{"formula": "Gd2OsB6", "sg": "Pbam", "xc": "r2SCAN", "PDOS(EF) of gadolinium 5d orbitals per eV per atom of Gd": 0.094, "PDOS(EF) of gadolinium 4f orbitals per eV per atom of Gd": 0.009, "PDOS(EF) of osmium 5d orbitals per eV per atom of Os": 0.096, "PDOS(EF) of boron 2p orbitals per eV per atom of B": 0.028}
{"formula": "Ti5PtZn4", "sg": "P4/mmm", "xc": "r2SCAN", "net spin moment [Bohr magnetons per atom]": 0.00}
{"formula": "C11H17NO5", "sg": "P21", "xc": "r2SCAN+rVV10 shifted to the HSE06 gap", "n (λ = 589 nm, E at 40° to a)": 1.55, "589 nm refractive index for polarization 26° off the c-axis": 1.58, "refractive index n along [010] at λ = 589 nm": 1.59}
{"formula": "W2MoTe6", "sg": "P-6m2, hexagonal", "xc": "r2SCAN+rVV10", "effective mass of electrons in the (001) plane [m_0]": 0.56, "me* along c [m_0]": 1.5}
{"formula": "Tl4GeS4", "sg": "Cc, monoclinic", "xc": "r2SCAN+rVV10", "hydrostatic pressure coefficient of the energy gap [meV/GPa]": -100, "computed dE_g/d ln V [eV]": 2.31, "computed logarithmic volume derivative of the minimum direct bandgap [eV]": 2.63, "bulk modulus of elasticity [GPa]": 23.1}
{"formula": "Sc3Co3Zn8", "sg": "Immm, orthorhombic", "xc": "r2SCAN", "PDOS(EF) of scandium 3d orbitals per eV per atom of Sc": 0.94, "PDOS(EF) of cobalt 3d orbitals per eV per atom of Co": 0.60, "PDOS(EF) of zinc 3d orbitals per eV per atom of Zn": 0.011}
{"formula": "Mg2Pd2Si3", "sg": "C2/m, monoclinic", "xc": "r2SCAN", "R at λ = 450 nm [%]": 55, "R at λ = 550 nm [%]": 54, "R at λ = 633 nm [%]": 53, "R at λ = 650 nm [%]": 54}
{"formula": "Ba3Sr2Mg2Au4", "sg": "P-3m1, trigonal", "xc": "r2SCAN+rVV10", "luminous transmittance of a 10 nm thick film [%]": 47, "spectral extent of optical hyperbolicity [eV]": 0.00, "avg. Im ε_inter for λ from 800 to 2500 nm": 35}
{"formula": "UPdIn", "sg": "P-62m, hexagonal", "xc": "r2SCAN", "nearest-neighbour Pd–In distance [angstrom]": 2.78, "nearest-neighbour U–Pd distance [angstrom]": 3.06}
{"formula": "Zr4AuC3", "sg": "P63/mmc, hexagonal", "xc": "r2SCAN", "nearest-neighbour Zr–C distance [angstrom]": 2.27, "nearest-neighbour Zr–Au distance [angstrom]": 2.94}
{"formula": "Rb3CdSn4", "sg": "Pmmn, orthorhombic", "case": "Sn-119 Mossbauer data", "xc": "r2SCAN", "mean IS (vs. CaSnO3 or SnO2) [mm/s]": 2.35}
{"formula": "Cu2ZnAlSe4", "sg": "I-42m, tetragonal", "xc": "r2SCAN", "interband ε2 at 3 eV": 0.49, "interband ε2 at 5 eV": 11}